Q: What does SCAN give for MgYNi2Si2 (P-3m1, No. 164)?
A: The density of states within about 0.2 eV of the Fermi level is 0.460 states/eV per atom.

Q: What does LAK give for CaMgZnAl (F-43m) (at 1.5 GPa)?
A: The density of states within about 0.2 eV of the Fermi level is 0.264 states/eV per atom and the mean Fermi velocity is 10.34 10⁵ m/s.

Q: What does HSE06 give for Y2PdAg (P4/mmm, No. 123)?
A: The density of states within about 0.2 eV of the Fermi level is 0.567 states/eV per atom.

Q: What does r2SCAN give for CaLaIn4 (Imm2, No. 44) (-1% uniaxial strain parallel to [100])?
A: The density of states within about 0.2 eV of the Fermi level is 0.502 states/eV per atom, the energy relative to the unstrained cell is 0.574 meV/atom and the uniaxial stress, positive in tension is -0.724 GPa.

Q: What does HSE06 give for Ti4NbC4 (I4/m, No. 87)?
A: The density of states within about 0.2 eV of the Fermi level is 0.316 states/eV per atom.

Task: estimate the LDA result for HgSbP (P3m1, No. 156).
Answer: density of states within about 0.2 eV of the Fermi level 0.200 states/eV per atom and mean Fermi velocity 5.336 10⁵ m/s

Task: estimate the r2SCAN result for PtGa (P63/mmc, No. 194).
Answer: density of states within about 0.2 eV of the Fermi level 0.227 states/eV per atom, Drude plasma energy (mean over directions) 7.063 eV, Drude plasma energy (in the basal plane) 7.986 eV, Drude plasma energy (along c) 4.702 eV, resistivity times mean free path, ρλ (mean over directions) 12.03 10⁻¹⁶ Ω m² and resistivity times mean free path, ρλ (in the basal plane) 9.441 10⁻¹⁶ Ω m²

Q: What does optPBE-vdW give for La2Pd2PSbO2 (P4mm)?
A: The density of states within about 0.2 eV of the Fermi level is 0.459 states/eV per atom.